DFT results

Si(100)-(2×1), with one OH and one H on each dimer, and every OH on the same side of the row, band of the C-H stretch of CH2 bonded to C and N (the lower in wavenumber of 2 such; one mode per cell) at the reacting site after the step O-H* + Hf(NEtMe)4 → O-Hf(NEtMe)3* + HNEtMe, 1.2 nm² cell by DFT-PBEsol (remark: not checked against measurements; the product may have lower forms; rough, from few k-points) → infrared band strength per cell, summed over the two in-plane axes 66 km/mol
α-cristobalite SiO2(101) surface with 4.9 single silanol groups per nm², band of the Si-O stretch of OH bonded to Si (mixed with the motion of the slab's own bonds; the lower in wavenumber of 2 such; one mode per cell) at the reacting site after the step O-H* + Hf(MeCp)2Me(OMe) → O-Hf(MeCp)2(OMe)* + CH4, 1.6 nm² surface cell by DFT-PBEsol (remark: not checked against measurements; the product may have lower forms; rough, from few k-points) → infrared band strength per cell, summed over the two in-plane axes 16 km/mol